r²SCAN predicts that Sc2Nb3Si3 (Cmcm, no. 63) has a net magnetization of 0.00 μB/atom.